Computed values

Formula & Case & Functional & Remark & Integral reaction energy at this coverage, averaged from zero coverage [eV] \\
\hline
H-covered Al(110) at a coverage of 17.8 H atoms/nm², starting from the clean surface & reaction H(g) → H(surface), 0.90 nm² supercell & r2SCAN+rVV10 & this method missed its lab check; a rebuilt layer, which a real surface needn't reach & -2.33 \\